Compound	Space group	Theory	DOS at the Fermi level [per eV per atom]
Ag4HgCl7	P-1	r2SCAN+rVV10	0.36